formula	case	method	remark	Al–N distance (attacked atom to leaving atom) [Å]	distance of the molecule's chlorine atom from the attacked aluminum atom [Å]	internuclear distance r from the transferred H to the Cl of the attacking molecule [Å]	leaving N–transferred H separation [Å]
amorphous Al3O3N	reaction Al-N + HCl → Al-Cl + H-N of one molecule with one Al-N bond, at one 1.87 Å bond picked for a low transition state, with the attacked Al bonded to 2 O and 2 N, and the leaving N to 4 Al at angles of 82°, 110° and 156° to the bond, in the product	r²SCAN+rVV10	a learned potential made the glass; other bonds change too; the molecule falls apart with no barrier	2.47	2.40	2.26	1.02